DFT results

According to HSE06 (partly with r2SCAN force constants) + T-matrix and Boltzmann transport, Cd on C's site in 4H-SiC (P63mc) (4H polytype, hexagonal (h) C site, neutral, 2 unpaired electrons, averaged over directions) (remark: the same calculation in r2SCAN missed its lab check; leaves out scattering by the defect's spin or reorientation; from a small supercell, whose images affect the defect strongly) has a defect concentration for a 10% reduction in lattice thermal conductivity at 300 K of 1.6e+18 cm^-3 and a defect concentration for a 50% reduction in lattice thermal conductivity at 300 K of 2.4e+19 cm^-3. At the RPBE-D3//r2SCAN+rVV10 level, Mo(CO)6 on aminated m-HfO2(001) (3.8 bridging NH2 and 3.8 bridging OH per nm²) (coverage 0.95 per nm², intact) (remark: not checked against measurements; the surface is metastable, as it has a lower form) shows an adsorption energy E_ads (negative = exothermic) of -0.54 eV.